First-principles data

CsY(SeO3)2 (P63mc) by PBE -> crystal density 3.57 g/cc, energy above the convex hull of competing phases 18 meV/atom, atomization energy per atom 4.66 eV/atom